Simulation summary

According to DFT-PBEsol, BaCaAs12 (Pm) has a DOS near E$_{F}$ (about ±0.4 eV) of 0.362 states/eV per atom, a Hill shear modulus of 6.79 GPa, a Hill-averaged Young's modulus of 19.26 GPa, a Poisson's ratio (Voigt–Reuss–Hill average) of 0.419, a longitudinal wave velocity of the polycrystalline aggregate of 2.980 km/s and an aggregate shear-wave velocity V$_{S}$ of 1.115 km/s.
According to DFT-PBEsol, Hf$_{2}$NbRh$_{6}$Zn$_{3}$ intermetallic (Immm, orthorhombic) has a DOS near E$_{F}$ (about ±0.4 eV) of 0.453 states/eV per atom.
According to DFT-r2SCAN, Pb$_{3}$Sn$_{3}$Si$_{4}$Ge$_{2}$ (Cm, monoclinic) has a DOS near E$_{F}$ (about ±0.4 eV) of 0.058 states/eV per atom, a max. Γ phonon freq. (computed cell) of 372.3 cm⁻¹ and a ΔE$_{mix}$ vs. Imm2 Sn$_{3}$Si$_{2}$Ge and Imm2 Pb$_{3}$Si$_{2}$Ge of 10.49 meV per atom.
At the DFT-PBEsol level, Ta5Mo (P4/mmm) shows a DOS near E$_{F}$ (about ±0.4 eV) of 1.128 states/eV per atom and a max. Γ phonon freq. (computed cell) of 218.5 cm⁻¹.
According to TASK, Ti$_{8}$Fe$_{2}$ZnCd intermetallic (I4/mmm, tetragonal) has a DOS near E$_{F}$ (about ±0.4 eV) of 0.612 states/eV per atom.
According to DFT-PBEsol, Mg$_{2}$Sc$_{2}$Cu intermetallic (I4/mmm, tetragonal) (remark: doubtful: it relaxed to a cell whose proportions differ from the given one's by over 8%) has a DOS near E$_{F}$ (about ±0.4 eV) of 0.940 states/eV per atom.
According to MS0, calcium tungsten phosphide (Ca$_{3}$W$_{2}$P$_{6}$) (I4/mmm, tetragonal) has a DOS near E$_{F}$ (about ±0.4 eV) of 0.490 states/eV per atom.
At the DFT-PBEsol level, LuScN2 (C2/m) shows a DOS near E$_{F}$ (about ±0.4 eV) of 0.055 states/eV per atom, a Hill shear modulus of 157.2 GPa, a Hill-averaged Young's modulus of 372.1 GPa, a Poisson's ratio (Voigt–Reuss–Hill average) of 0.183, a longitudinal wave velocity of the polycrystalline aggregate of 6.899 km/s and an aggregate shear-wave velocity V$_{S}$ of 4.296 km/s.